First-principles data

| Crystal | Space group | Case | Method | Remark | Result |
|---|---|---|---|---|---|
| CuAgSbO3 | Pc | at 2.5 GPa | r2SCAN+D3(BJ) | - | hole mass (harmonic mean over directions) 2.544 m_e |
| SZO | Cmcm | at 5 GPa | GGA-PBEsol | doubtful | hole mass (harmonic mean over directions) 1.798 m_e |
| LaAuO2 | Pnnm | +1.5% biaxial strain in the (010) plane | AM05 | doubtful | hole mass (harmonic mean over directions) 1.022 m_e |
| indium(III) oxide | C2/m | - | GGA-PBEsol | - | hole mass (harmonic mean over directions) 1.179 m_e |
| C26H10F4S4 | P2_1/c | - | GAM | doubtful | hole mass (harmonic mean over directions) 5.240 m_e |
| NaBaHgBi | F-43m | - | LMBJ | - | hole mass (harmonic mean over directions) 0.779 m_e |
| C28H24N2O4S4 | P-1 | at 2 GPa | r2SCAN+rVV10 | doubtful: the cell isn't fully relaxed | hole mass (harmonic mean over directions) 7.803 m_e |
| Zr6MoWN12 | Cm | - | GGA-PBEsol | doubtful | hole mass (harmonic mean over directions) 1.698 m_e |
| SiIBr2 | C2/m | on the lattice of GeIBr2 | GLLB-SC | - | hole mass (harmonic mean over directions) 1.946 m_e |
| Ag2MgSiO4 | I-4 | at 8 GPa | GGA-PBEsol | - | hole mass (harmonic mean over directions) 2.260 m_e |
| LuSbO3 | R3m | - | r2SCAN meta-GGA | doubtful | hole mass (harmonic mean over directions) 1.878 m_e |
| ordered RhSbSe0.25S0.75 | R3 | - | GGA-PBEsol | - | hole mass (harmonic mean over directions) 0.381 m_e |
| Na4Co7O16 | P2_1 | - | HSE06 hybrid DFT | doubtful | hole mass (harmonic mean over directions) 8.581 m_e |
| TiGeO4 | Cm | - | GGA-PBEsol | doubtful | hole mass (harmonic mean over directions) 4.719 m_e |
| CdZrSi2O7 | C2 | -1.5% uniaxial strain along [100] | GGA-PBEsol | - | hole mass (harmonic mean over directions) 2.470 m_e; energy relative to the unstrained cell 1.610 meV/atom; uniaxial stress, positive in tension -2.643 GPa |
| BaAl2PbO6 | R-3 | - | N12 | doubtful | hole mass (harmonic mean over directions) 1.812 m_e |